With HSE06 on r²SCAN geometries, we obtain for an O atom (neighbours Ga at 1.80 Å (which has 3 O), Zn at 1.97 Å (4 O), Zn at 2.00 Å (4 O); 2.63 Å from the defect) at an O vacancy (charge +1; the missing O was bonded to 2 Ga and 1 Zn; nearest metals Ga at 1.8 Å, Ga at 1.8 Å, Zn at 2.2 Å, Ga at 3.2 Å and In at 3.4 Å) in amorphous InGaZnO4 of low density (5.24 g/cm³) (remark: a learned potential made the glass; this form is never the stable one in HSE06) a s-projected atomic spin population (PAW sphere) of 0.006 electrons and a p component of the local spin magnetization in the PAW sphere of 0.053 electrons.